DFT results

At the r²SCAN level, Pr$_{5}$Si$_{3}$ in #140 shows a C$_{11}$ of 120 GPa, a C$_{12}$ of 40.5 GPa, a C$_{13}$ of 37.9 GPa, a C$_{33}$ of 71.7 GPa, a C$_{44}$ of 31.3 GPa and a C$_{66}$ of 36.0 GPa.
At the r²SCAN+rVV10 level, CsRbTe$_{5}$ in #8 shows a C$_{44}$ of 7.2 GPa, a C$_{55}$ of 13.2 GPa, a C$_{66}$ of 13.8 GPa, a C$_{15}$ of -5.3 GPa, a C$_{25}$ of -5.2 GPa and a C$_{35}$ of 2.9 GPa.